Nb1 O4 Tc1 [I4_1md, no. 109]; r2SCAN; hole effective mass m_h* in the (001) plane: 1.1 m0; m_h* along c: 1.8 m0
As2 Cd1 F13 H1 [P2_1/c, no. 14]; r2SCAN; m*_h (10° off [10−1]): 32 m0
Bi1 Ga1 Se3 [P2_1/m, no. 11]; r²SCAN+rVV10; m*_h,a: 0.41 m0; hole effective mass along the b axis: 0.57 m0; m_h* along c: 5.6 m0
Na2ScPuSe4 [P2/m]; r²SCAN+rVV10; hole effective mass along the b axis: 0.25 m0; hole effective mass at 2° from the a axis: 0.79 m0; m_h* (2° from c*): 13 m0
Ag2 Ba1 F8 [I-4, no. 82]; r2SCAN; hole effective mass m_h* in the (001) plane: 41 m0; m_h* along c: 20 m0
Ga1 I1 Te1 [Pmn2_1, no. 31]; r²SCAN+rVV10; m*_h,a: 0.33 m0; m_h* along c: 1.2 m0; hole effective mass along the b axis: 37 m0
C2 Eu1 O6 Tl1 [C2/c, no. 15]; r2SCAN; m*_h (2° off [101]): 1.6 m0; hole effective mass along the b axis: 1.7 m0; m*_h (12° off [10−1]): 19 m0
Ba2Cu2CmNbO8 [P4/mmm, no. 123]; r2SCAN; hole effective mass m_h* in the (001) plane: 2.6 m0
H4 I3 N1 Pb1 [Pnma, no. 62]; r²SCAN+rVV10; hole effective mass along the b axis: 1.2 m0; m_h* along c: 1.3 m0; m*_h,a: 1.3 m0
Ba1 O2 Pb2 S1 [P2_1/m, no. 11]; r²SCAN+rVV10; hole effective mass at 3° from the a axis: 0.59 m0; m_h* (3° from c*): 1.4 m0; hole effective mass along the b axis: 2.7 m0
lithium dihydrogen arsenate (LiH2AsO4) [Pna2_1, no. 33]; r2SCAN; m_h* along c: 8.6 m0; m*_h,a: 26 m0; hole effective mass along the b axis: 39 m0
C4H8N10O2 [P-1, no. 2]; r²SCAN+rVV10; m*_h (18° off [10−1]): 29 m0
CsMgScBr6 [P312]; r²SCAN+rVV10; hole effective mass m_h* in the (001) plane: 2.2 m0
Ca2 N2 O11 Ti6 [Cm, no. 8]; r2SCAN; hole effective mass along the b axis: 2.9 m0; hole effective mass at 13° from the a axis: 18 m0; m_h* (13° from c*): 36 m0
InS [P63/mmc]; r²SCAN+rVV10; hole effective mass m_h* in the (001) plane: 2.1 m0; m_h* along c: 0.17 m0
Ge1 Mn1 O5 Pr1 [P-1, no. 2]; r²SCAN+U; effective hole mass along a direction 5 degrees from the crystallographic b axis: 1.5 m0; m_h* (15° from c*): 11 m0
K6Pd3Br4Cl8 [Amm2]; r²SCAN+rVV10; m*_h,a: 1.3 m0
Ba1 Cu2 S2 [Fddd, no. 70]; r2SCAN; m*_h,a: 0.45 m0; m_h* along c: 1.5 m0; hole effective mass along the b axis: 3.4 m0
Cu2 O5 P1 [Pnnm, no. 58]; r2SCAN; m_h* along c: 1.3 m0; hole effective mass along the b axis: 3.4 m0; m*_h,a: 11 m0
Cd2 F9 Mn1 Rb3 [P-3m1, no. 164]; r²SCAN+U; hole effective mass m_h* in the (001) plane: 2.3 m0; m_h* along c: 4.7 m0
Au1 La1 Te2 [P-42_1m, no. 113]; r²SCAN+rVV10; hole effective mass m_h* in the (001) plane: 0.51 m0; m_h* along c: 0.34 m0
Al1 Cr1 F6 Na1 [Imma, no. 74]; r²SCAN+U; m*_h,a: 7.8 m0; hole effective mass along the b axis: 42 m0
Ge1 Rb1 Sc1 Se3 [P2_1/m, no. 11]; r²SCAN+rVV10; hole effective mass along the b axis: 0.61 m0; m*_h (∥ [101]): 0.86 m0
FeGeF4 [C2/c]; r²SCAN+U+rVV10; hole eff. mass (3° from bc-plane normal): 5.1 m0
C16H18FNO2 [C2, no. 5]; r²SCAN+rVV10; hole effective mass along the b axis: 5.7 m0; m_h* (7° from c*): 29 m0
ReSbO2F8 [P21/c]; r²SCAN+rVV10; hole effective mass along the b axis: 5.6 m0; hole effective mass at 4° from the a axis: 19 m0
La2 O7 Sb1 Y1 [Imma, no. 74]; r2SCAN; m*_h,a: 0.74 m0; hole effective mass along the b axis: 2.2 m0; m_h* along c: 3.8 m0
Cs3TlMn2Br8 [P-3m1]; r²SCAN+U+rVV10; hole effective mass m_h* in the (001) plane: 4.7 m0; m_h* along c: 6.1 m0
O4 Pt1 Zn2 [Imma, no. 74]; r2SCAN; m*_h,a: 0.86 m0; m_h* along c: 2.1 m0; hole effective mass along the b axis: 4.3 m0
C16H14 [P21]; r²SCAN+rVV10; hole effective mass along the b axis: 2.2 m0; m*_h,a: 6.5 m0
Ge1 O6 Sb1 Sc1 [P4_2nm, no. 102]; r2SCAN; hole effective mass m_h* in the (001) plane: 1.7 m0; m_h* along c: 2.0 m0
PbSn2I6 [R-3m]; r²SCAN+rVV10; hole effective mass m_h* in the (001) plane: 2.8 m0; m_h* along c: 2.3 m0